First-principles data

Fe53Co33Y14 glass | DFT-r2SCAN (remark: a learned potential made the glass) | volumetric mass density 7.196 g/cm3 | ⟨CN⟩ 12.2 | average nearest-neighbor bond length 2.696 Å | per-atom formation energy 0.0485 eV per atom